Ba2NiN2(001) surface (I4/mmm), 12.6 Å film
functional: GGA-PBEsol
work function: 1.48 eV

FeAl(001) surface (Imma), 12.2 Å film
functional: r2SCAN+rVV10
work function: 4.50 eV

YTi2Ga2(100) surface (I4/mmm), 8.0 Å film
functional: r²SCAN
work function: 3.71 eV

IrCoCuAl, film, in (110) orientation,, about 8 Å thick
functional: LDA
work function: 5.09 eV

AuBi2Sb(11-20) surface (R-3m), 10.7 Å film
functional: optB86b-vdW
work function: 4.46 eV

HfNb2Si2, film, in (100) orientation,, about 10 Å thick (on the ordered crystal's own axes), with Ta for the outermost Nb
functional: vdW-DF-cx
work function: 4.05 eV

SrPt2ZnGe, film, in (100) orientation,, about 9 Å thick (on the ordered crystal's own axes), with Pd for the outermost Pt
functional: HSE
work function: 3.62 eV

La2AgSi, film, in (010) orientation,, about 9 Å thick (on the ordered crystal's own axes), with Li for the outermost Ag
functional: HISS+SOC
remark: doubtful: this k-mesh is coarse for a metal
work function: 2.83 eV

MgPd2As, film, in (001) orientation,, about 8 Å thick (on the ordered crystal's own axes), with Zn for the outermost Mg
functional: HSE12s
work function: 4.97 eV

Zr6In2N (Fm-3m), (111) surface, 15.4 Å film
functional: optPBE-vdW
work function: 4.22 eV

In4GaTe5(001) surface (Immm), 10.8 Å film
functional: HISS
work function: 4.65 eV

NbV2Ga2 (C2/m), (001) surface, 14.5 Å film
functional: HSE03
remark: doubtful: the cells may be in different spin or electronic states, so their differences needn't come from the stated change
work function: 3.29 eV

TiRhPtZn(100) surface (I-4m2), 6.0 Å film
functional: HISS
work function: 4.51 eV

PtZn3, film, in (100) orientation,, about 8 Å thick, with Pd for the outermost Pt
functional: GGA-PBEsol
remark: doubtful
work function: 4.56 eV

WRh3 (P63/mmc), (10-11) surface, 15.9 Å film
functional: r²SCAN
work function: 4.62 eV

FePd2Ni5(100) surface (I4/mmm), 3.6 Å film
functional: PBEsol+SOC
work function: 5.04 eV

CoIn6Bi2(10-10) surface (P-62m), 20.7 Å film
functional: r²SCAN
work function: 4.29 eV

MoCoGe(001) surface (Pnma), 3.5 Å film
functional: r2SCAN+rVV10
work function: 4.53 eV

NbW4Mo(010) surface (Cmm2), 13.4 Å film
functional: HSE
work function: 4.79 eV

ScNbN2(11-20) surface (P63/mmc), 6.1 Å film
functional: GGA-PBEsol
work function: 3.26 eV

Au5Al, film, in (10-10) orientation,, about 13 Å thick ({11-20} on the underlying hexagonal axes)
functional: TM
remark: doubtful
work function: 4.91 eV

Y2InSn2(100) surface (P4/mbm), 15.4 Å film
functional: OFR2
work function: 3.35 eV

Pd2Bi(010) surface (Cmc21), 18.2 Å film
functional: r2SCAN+SOC
work function: 4.34 eV

Ti2Rh3(001) surface (I4/mmm), 22.4 Å film
functional: LDA
work function: 4.68 eV